B2GP-PLYP-D3(BJ)//ωB97X-D3(BJ) gives the gas-phase dissociative ionization e⁻ + GaCl2(OtBu) → GaCl2 + OtBu⁺ (rearranged) + 2 e⁻ (remark: not checked against measurements) a thermochemical threshold energy at 0 K of 9.69 eV.